DFT results

Zr2Ni2ZnGe (space group Amm2), -2% uniaxial strain along [010] by GGA-PBE => lattice constant a 8.251 Å, lattice constant b 5.026 Å, lattice constant c 8.854 Å, density 7.921 g/cm³, mean distance to the nearest neighbour 2.596 Å, shortest distance from Zr to its first shell of neighbours 2.839 Å
Cd2WMoO8 (space group P2) by GGA-PBE (remark: without LO-TO splitting) => highest zone-center phonon 854 cm-1
hexagonal close-packed osmium, ε_biax = +3% in the (11-20) plane, all other strains zero by GGA-PBE => mean distance to the nearest neighbour 2.753 Å, shortest distance from Os to its first shell of neighbours 2.753 Å, longest distance from Os to its first shell of neighbours 2.816 Å
hematite (iron(III) oxide), +4.5% (0001) biaxial strain by r²SCAN => magnetic moment 0.00 μB/atom [expt.: unstrained Fe2O3 (α (hematite), R-3c): saturation moment per atom 0.002 μB (in a saturating field, along perpendicular to [111], weak ferromagnetic moment of canted antiferromagnet)]
MnRuCo₂Pb₂ (space group P-3m1), uniaxial strain ∥ [1-100]: +1.5% by GGA-PBE => lattice constant a 4.455 Å, lattice constant c 5.639 Å, density 11.91 g/cm³, mean distance to the nearest neighbour 2.677 Å, shortest distance from Pb to its first shell of neighbours 2.635 Å, longest distance from Pb to its first shell of neighbours 3.085 Å
Pd3Ni5Ge2Si2 (space group P3m1) by GGA-PBEsol => calculated band gap 0.00 eV
Pt4SSe4Te3 (space group P3m1), -1.5% biaxial strain in the (0001) plane by PBE+D3(BJ) => volume 20.7 Å³/atom
BiVC₂ (space group P6₃mc) by PBE0 => calculated band gap 1.05 eV